wolframite-type GaTaO4 (P2/c), palladium-on-tantalum substitution, 1/4 substitution / PET-OMat-S (machine-learned potential) / ΔE_sub 10.02 eV